DFT results

Within hybrid DFT (HSE06), Cd2TeSe (space group P-4m2) (remark: doubtful: it includes the strain energy of another functional's geometry) is found to have an energy of mixing from CdTe and CdSe in the F-43m structure of 15.14 meV/atom.